Computed values

Task: estimate the LDA result for Cr3Si (Pm-3n).
Answer: average DOS within approximately ±0.2 eV of the Fermi level 0.680 states/eV per atom